According to PBEsol, AlCd2 [P-62m] has a density ρ of 6.878 g/cc, a ⟨dNN⟩ of 2.839 Å, a unit-cell parameter a of 8.613 Å, a lattice constant c of 2.839 Å and a mean first-shell distance at the Cd site of 3.108 Å.